DFT results

When tetragonal CaPd3B in P4mm is calculated with HSE, the volume is 15.6 Å³ per atom. We ran PET-OMat-S (machine-learned potential) on In4PAsSb2 in Pmm2 and found that its volume is 32.1 Å³ per atom. We ran r²SCAN on orthorhombic Ga5AlP4As2 in Pmm2 and found that its volume is 21.1 Å³ per atom. We ran SevenNet-0 (machine-learned potential) on Ti2AgB2 in Cmmm and found that its volume is 12.2 Å³ per atom. When rhombohedral Zn2SnGeO6 in R3 is calculated with HSE, the volume is 10.6 Å³ per atom. When orthorhombic VMoNbC3 in Imm2 is calculated with r²SCAN, the volume is 10.2 Å³ per atom. When CaIrSi3 in I4mm is calculated with SevenNet-0 (machine-learned potential), the volume is 17.6 Å³ per atom. We ran PET-MAD-S 1.6 (machine-learned potential) on LaZnIn2 in C2/m and found that its volume is 25.2 Å³ per atom.